Calculated properties

compound & symmetry & case & method & remark & CBM effective mass [m_0] \\
\hline
Cd₂Hg₂Mg₃Zn₃Se₁₀ & No. 6 & - & mTASK & - & 0.19 \\
RhBr₃ & No. 12 & freestanding sheet, 3 monolayers & r2SCAN+D3(BJ) & - & 2.26 \\
Cs₂BaCd₂Se₄ & No. 12 & - & r²SCAN & - & 0.27 \\
BaMgLaBiO₅ & No. 44 & - & TPSS & - & 1.04 \\
Sr₂SiO₄ & No. 11 & - & r2SCAN+D3(BJ) & - & 0.47 \\
SrZnO₂ & No. 152 & - & r²SCAN & - & 0.38 \\
ScInZnSe₃ & No. 63 & - & PBEsol & doubtful & 0.74 \\
Cd2Zn3HgS5Te & P1 & - & PBEsol & - & 0.11 \\
ordered Rb₀.₂₅K₀.₇₅Cl₂ & No. 1 & - & PBEsol & doubtful & 1.22 \\
YScVAsO₈ & No. 119 & - & mBEEF & - & 2.46 \\
TlHfS₂F & No. 11 & - & PBEsol & doubtful & 0.70 \\
LaLuTa₂N₄O₂ & No. 42 & - & HSE06 & - & 0.44 \\
In₂SbAsS₆Se₂ & No. 1 & - & TASK & - & 1.36 \\
AlPS₄ & No. 12 & freestanding sheet, 2 monolayers & BLYP+D3 & - & 0.47 \\
LiAgScAlSe₄ & No. 82 & - & BEEF-vdW & - & 0.93 \\
ordered In₀.₈₇₅Ga₀.₁₂₅Se & No. 8 & freestanding sheet, 1L & N12 & - & 0.18 \\